Computed values

[r²SCAN] Pt1 Ta1 Ti2 in Ama2, No. 40 (remark: metallic, and in good metals electrons carry most of the heat): B/G = 2.03, vl = 5.16 km s⁻¹, shear sound velocity = 2.81 km s⁻¹, average elastic wave velocity vm = 3.14 km s⁻¹, Debye temperature = 369 K, minimum lattice thermal conductivity = 0.93 W/(m·K)